Simulation summary

compound, symmetry, method, theoretical excess of the smallest direct bandgap over the fundamental bandgap at the DD-RSH-CAM level [eV]
Ca2WTeO8, P2, DD-RSH-CAM with spin-orbit coupling, 0.11
NaLaTi2O6, Pmn21, DD-RSH-CAM with spin-orbit coupling, 0.07